We ran GGA-PBE on C substituting for P in In3Ga3P2As4 (space group P2) (1 in 4) and found that its ΔE_sub is 3.02 eV.